DFT results

YZn3 (Pmmn)
functional: r²SCAN
bulk modulus: 80 GPa